Within PBEsol on HSE06 geometries, the (C(O)–Zr(Al)) defect complex in alpha-Al₂O₃ (space group R3̄c) (charge 0, spin 1/2, about C1 symmetry, nucleus: Al with 5 O at 1.87 to 2.05 Å and 1 C at 1.92 Å, 1.92 Å from the atom with the most spin) is found to have a ²⁷Al quadrupolar coupling constant of -12.0 MHz and a spin-up minus spin-down electron count in the atom's Voronoi cell of 0.006 electrons.